Calculations on CdSn3Ta2O9 [Cm] with DFT-r2SCAN yield a calculated minimum direct energy gap of 2.49 eV.

Calculations on orthorhombic Sc$_{4}$O$_{4}$SeS$_{2}$ [Amm2] with DFT-HSE06 yield a calculated minimum direct energy gap of 2.20 eV.

Calculations on monoclinic Ge$_{5}$Te$_{6}$ [C2/m] with DFT-HSE06 yield a calculated minimum direct energy gap of 0.68 eV.

With DFT-HSE06, we obtain for Sr2GeO4 [I4/mmm] a calculated minimum direct energy gap of 5.07 eV, a ρ of 5.72 g/cm3 and a decomposition energy ΔE$_{d}$ (compound minus competing phases) of 91 meV per atom.

Calculations on gamma′-GaSe with HSE06+D3 yield a calculated minimum direct energy gap of 1.67 eV, a ρ of 5.19 g/cm3 and a decomposition energy ΔE$_{d}$ (compound minus competing phases) of 5 meV per atom. In experiments on GaSe (hexagonal (lamellar)), the density is 5.01 g/cm³. In experiments on GaSe (hexagonal layered), the smallest direct gap is 2.2 eV.

Calculations on Sc3In5O12 [Ia-3d] with DFT-HSE06 yield a calculated minimum direct energy gap of 3.30 eV.

With HSEsol, we obtain for CsEr2Ag3Te5 [Cmcm] (remark: 4f levels left out) a calculated minimum direct energy gap of 1.68 eV and a calculated band gap including spin-orbit coupling of 1.39 eV.

Calculations on orthorhombic La$_{4}$Ga$_{6}$O$_{15}$ [Ima2] with DFT-HSE06 yield a calculated minimum direct energy gap of 4.73 eV and a calculated band gap including spin-orbit coupling of 4.72 eV.

Calculations on Cd5SeS4 [Cmc21] with DFT-HSE06 yield a calculated minimum direct energy gap of 2.07 eV.

Calculations on tetragonal SrZnPF [P4/nmm] with DFT-HSE06 yield a calculated minimum direct energy gap of 1.72 eV, a ρ of 4.59 g/cm3 and a decomposition energy ΔE$_{d}$ (compound minus competing phases) of 6 meV per atom.

With DFT-HSE06, we obtain for orthorhombic Hf$_{2}$ZrN$_{4}$ [Pnma] a calculated minimum direct energy gap of 2.00 eV and a calculated band gap including spin-orbit coupling of 1.99 eV.

With DFT-HSE06, we obtain for schafarzikite-type ZnSb$_{2}$O$_{4}$ a calculated minimum direct energy gap of 3.57 eV.